First-principles data

1. Ge3Si3N8 (space group R3, no. 146), uniaxial strain ∥ [0001]: -1.2%: PBE+D3 (remark: doubtful) hole mass (harmonic mean over directions) 1.402 m_e
2. TiSi (space group Cmmm): PET-OMAD-S (machine-learned potential) volume 14 Å³/atom
3. Ta3Nb3V2N8 (space group P3m1, no. 156), uniaxial strain ∥ [11-20]: -3%: revTPSS density of states within about 0.4 eV of the Fermi level 0.110 states/eV per atom
4. aluminum chloride (space group C2/m, no. 12), under biaxial strain of +2.4% in the (001) plane: r2SCAN+D3(BJ)-ATM (remark: without LO-TO splitting) highest zone-center phonon frequency 432 cm-1